Calculated properties

[r²SCAN+rVV10] SrPo [Fm-3m]: elastic tensor component C11 = 79.6 GPa, elastic tensor component C12 = 9.3 GPa, elastic tensor component C44 = 14.2 GPa